compound & space group & theory & density [g/cm³] & cohesive energy [eV/atom] & states at Fermi level [per eV per atom] \\
\hline
rhombohedral Pb2Sn2SbP2 & R-3m, rhombohedral & r²SCAN+rVV10 & 7.53 & 3.27 & 0.291 \\